Simulation summary

crystal	symmetry	case	theory	remark	result
Y10Ga3As3	P-62m, no. 189	neutral V_Y (3-fold site), 32-atom supercell, elemental reference states	HSE06	doubtful: it includes the strain energy of another functional's geometry	formation enthalpy 2.58 eV
(11-20) CoPt2Ni2 surface	R3m, no. 160	7.9 Å thick layer	PBEsol	-	surface energy 2.31 J/m²
Ca2CuO3	Immm	Na substituting for Ca, 1 in 10	PBEsol	-	DOS within ~0.4 eV of EF 0.099 states/eV per atom
TaPtS2Se2	P3m1, no. 156	neutral V_Se (next to 3 Pt), 24-atom supercell, elemental reference states	MACE-MPA-0 (machine-learned potential)	doubtful: it includes the strain energy of another functional's geometry	formation enthalpy 1.84 eV
BaMgAuSiGe	C2221, no. 20	-	r2SCAN	-	mean separation ⟨d⟩ between germanium and its 5 closest neighbors 2.731 Å
HfNiSi2	P4/nmm, no. 129	-	r2SCAN+rVV10	-	DOS within ~0.4 eV of EF 0.571 states/eV per atom
GaSF	-	neutral V_S in a sheet, 48-atom supercell	HSE06	-	distance between the outermost atomic planes 2.767 Å; avg. 1NN radial relaxation around the defect (+ outward, − inward) -0.229 Å; maximum atomic displacement in the host lattice 0.279 Å
HfZrNb2S8	C2/m, no. 12	Br_S (site 1 of 4), 1 in every 16 substituted	r2SCAN+D3(BJ)	-	substitution energy -0.65 eV
Cd4Hg2Se5Te	P3m1, no. 156	Al_Hg (site 2 of 2), 1 in every 6 substituted	PBEsol	-	substitution energy -0.86 eV
(110) MnFe2Ga surface	Fm-3m, no. 225	6.0 Å thick layer	PBEsol	not the ground state	magnetization M 1.10 μ_B/atom
(11-20) CdZn3Se2Te2 surface	P3m1, no. 156	8.4 Å thick layer	PBEsol	-	surface energy 0.20 J/m²
NbPd	P4/mmm, no. 123	-	r2SCAN+rVV10	doubtful: it includes the strain energy of another functional's geometry	formation enthalpy -0.29 eV per atom
SnPb5O8	P2/m	-	PBEsol	-	mh* (harmonic average over directions) 0.414 m0; median of the optical transition energies 5.196 eV; energy relative to the composition-weighted average of Pb3O4 and Sn3O4 in their Pbam forms -97.91 meV atom⁻¹
In3NP2	P3m1, no. 156	neutral V_N (site 2 of 2), 36-atom supercell, elemental reference states	mBEEF	doubtful: it includes the strain energy of another functional's geometry	formation enthalpy 0.57 eV
CoZnSnO4	Imma, no. 74	neutral Co_i, 28-atom supercell	r2SCAN	-	DOS within ~0.4 eV of EF 0.125 states/eV per atom; near-EF spin polarization -82.10 %; total magnetization of the cell 13.43 μ_B; maximum spin magnetic moment on a single atom 2.503 μ_B
(110) V3Ru surface	Fm-3m, no. 225	6.3 Å thick layer	HISS	-	workfunction 4.85 eV